First-principles data

Task: estimate the GFN1-xTB (tight binding) result for PbSi₄Ge₅ in I4̄m2, #119.
Answer: lowest optical-branch frequency at the BZ center (negative for an imaginary mode) 34.08 cm^-1

Q: What does DFT-LDA give for rhombohedral perovskite KNbO₃ (P = 6 GPa)?
A: The lowest optical-branch frequency at the BZ center (negative for an imaginary mode) is 123.8 cm^-1, the average high-frequency dielectric constant is 5.933, the n_avg (long-wavelength limit, mean over directions) is 2.436 and the birefringence n_∥ − n_⊥ relative to the optic axis is -0.041.
As measured, KNbO3 (Amm2) at ambient pressure has an electronic permittivity of 4.69 and a refractive index of 2.3. As measured, KNbO3 (orthorhombic, Amm2) at ambient pressure has a size of the birefringence of 0.1789 (single crystal, at 532 nm).

Q: What does PET-MAD-S 1.6 (machine-learned potential) give for SnGe₁₁ in P3m1, #156?
A: The lowest optical-branch frequency at the BZ center (negative for an imaginary mode) is 33.11 cm^-1.

Q: What does AM05 give for AuAl₅S₈ in F4̄3m, #216?
A: The lowest optical-branch frequency at the BZ center (negative for an imaginary mode) is 68.86 cm^-1.

Q: What does PET-MAD-S 1.6 (machine-learned potential) give for ordered Ge₀.₇₅Si₀.₂₅ in P6₃mc, #186 (+3% [0001]/[11̄00] shear strain)?
A: The lowest optical-branch frequency at the BZ center (negative for an imaginary mode) is 52.75 cm^-1.

Task: estimate the MACE-MPA-0 (machine-learned potential) result for ordered Sn₀.₅Si₀.₅C in P4̄m2, #115 (under biaxial strain of -1.5% in the (110) plane).
Answer: lowest optical-branch frequency at the BZ center (negative for an imaginary mode) 195.1 cm^-1

Q: What does DFT (PBE) give for InAlSb2 in R3m (at 1 GPa)?
A: The lowest optical-branch frequency at the BZ center (negative for an imaginary mode) is 38.49 cm^-1.

Q: What does MACE-MPA-0 (machine-learned potential) give for TaNbC2 in Pmm2?
A: The lowest optical-branch frequency at the BZ center (negative for an imaginary mode) is 84.99 cm^-1.

Q: What does DFT (PBEsol) give for Li2CdSnS4 in Pmn21 (+3.6% biaxial strain in the (001) plane)?
A: The lowest optical-branch frequency at the BZ center (negative for an imaginary mode) is 42.85 cm^-1, the average high-frequency dielectric constant is 5.103 and the n_avg (long-wavelength limit, mean over directions) is 2.259.

Q: What does DFT (r2SCAN) give for MgTiO₃ in C2/m, #12?
A: The lowest optical-branch frequency at the BZ center (negative for an imaginary mode) is 132.1 cm^-1.

Q: What does PET-OMat-S (machine-learned potential) give for AuSn₂Sb₂ in C222, #21?
A: The lowest optical-branch frequency at the BZ center (negative for an imaginary mode) is 27.01 cm^-1.

Q: What does DFT (r2SCAN) give for TiGa₃ in Pm3̄m, #221?
A: The lowest optical-branch frequency at the BZ center (negative for an imaginary mode) is 146.5 cm^-1.

Task: estimate the SevenNet-l3i5 (machine-learned potential) result for Ru4GeC3 in R3m.
Answer: lowest optical-branch frequency at the BZ center (negative for an imaginary mode) 86.24 cm^-1

Q: What does DFT (PBEsol) give for ScH₃O₃ in P6₃/m, #176?
A: The lowest optical-branch frequency at the BZ center (negative for an imaginary mode) is 172.9 cm^-1, the average high-frequency dielectric constant is 3.765, the n_avg (long-wavelength limit, mean over directions) is 1.940 and the birefringence n_∥ − n_⊥ relative to the optic axis is 0.154.

Q: What does DFT (PBEsol) give for NaLi2H3 in P-3m1?
A: The lowest optical-branch frequency at the BZ center (negative for an imaginary mode) is 160.9 cm^-1 and the average high-frequency dielectric constant is 3.918.

Q: What does rVV10 give for cubic WO₃ (under biaxial strain of +0.75% in the (110) plane)?
A: The lowest optical-branch frequency at the BZ center (negative for an imaginary mode) is -292.4 cm^-1.

Task: estimate the SevenNet-l3i5 (machine-learned potential) result for hcp Pd in P63/mmc.
Answer: lowest optical-branch frequency at the BZ center (negative for an imaginary mode) 83.56 cm^-1

Task: estimate the MACE-MPA-0 (machine-learned potential) result for NbTiSi4 in C2/m.
Answer: lowest optical-branch frequency at the BZ center (negative for an imaginary mode) 112.3 cm^-1

Task: estimate the DFT (PBEsol) result for BAlP2 in R3m.
Answer: lowest optical-branch frequency at the BZ center (negative for an imaginary mode) 128.4 cm^-1, average high-frequency dielectric constant 9.970 and n_avg (long-wavelength limit, mean over directions) 3.158

Q: What does DFT (PBEsol) give for ordered In₀.₅Al₀.₅N in P3m1, #156 (ε = -4.5% along [0001], all other strain components zero)?
A: The lowest optical-branch frequency at the BZ center (negative for an imaginary mode) is 142.5 cm^-1.

Task: estimate the DFT (PBE) result for HfNbN2 in P-6m2 (on the lattice of HfMoN2).
Answer: lowest optical-branch frequency at the BZ center (negative for an imaginary mode) 141.4 cm^-1

Task: estimate the MS2 result for Li2ZrN2 in P-3m1.
Answer: lowest optical-branch frequency at the BZ center (negative for an imaginary mode) 193.7 cm^-1

Q: What does vdW-DF2 give for ordered HgS₀.₅Se₀.₅ in P4̄m2, #115?
A: The lowest optical-branch frequency at the BZ center (negative for an imaginary mode) is 26.87 cm^-1.

Task: estimate the DFT (PBEsol) result for Pb₂ZrSnO₆ in Fm3̄m, #225.
Answer: lowest optical-branch frequency at the BZ center (negative for an imaginary mode) -171.4 cm^-1

Q: What does DFT (r2SCAN) give for a nanosheet of TiSiTe?
A: The lowest optical-branch frequency at the BZ center (negative for an imaginary mode) is 68.28 cm^-1.

Task: estimate the Stillinger-Weber (force field) result for ordered HgS₀.₂₅Se₀.₇₅ in P3m1, #156.
Answer: lowest optical-branch frequency at the BZ center (negative for an imaginary mode) 32.07 cm^-1

Task: estimate the MACE-MPA-0+D3(BJ) (machine-learned potential) result for LaYS₃ in P3m1, #156 (+1% axial strain in the [112̄0] direction).
Answer: lowest optical-branch frequency at the BZ center (negative for an imaginary mode) 73.44 cm^-1

Q: What does SevenNet-l3i5+D3(BJ) (machine-learned potential) give for ordered Ba₀.₅Sr₀.₅TeO₃ in Pm, #6?
A: The lowest optical-branch frequency at the BZ center (negative for an imaginary mode) is 28.74 cm^-1.

Task: estimate the DFT (PBEsol) result for SnO₂ in P3₂21, #154 (same cell size and shape as TiO₂).
Answer: lowest optical-branch frequency at the BZ center (negative for an imaginary mode) 79.62 cm^-1

Task: estimate the PBE+D3 result for S in P3₁21, #152.
Answer: lowest optical-branch frequency at the BZ center (negative for an imaginary mode) 117.6 cm^-1

Task: estimate the DFT-LDA result for ZrSiO₄ in F4̄3m, #216.
Answer: lowest optical-branch frequency at the BZ center (negative for an imaginary mode) 48.19 cm^-1 and average high-frequency dielectric constant 2.321
In experiments on ZrSiO4 (phase not stated), the electronic permittivity is 3.8 (refractive index squared).

Task: estimate the DFT (PBE) result for cubic TiAl₃.
Answer: lowest optical-branch frequency at the BZ center (negative for an imaginary mode) 252.9 cm^-1